{"compound": "ordered Cs1.5Rb0.5O", "space_group": "R3m, No. 160", "method": "r²SCAN+rVV10", "G-modulus [GPa]": 5, "Young's modulus of elasticity [GPa]": 14}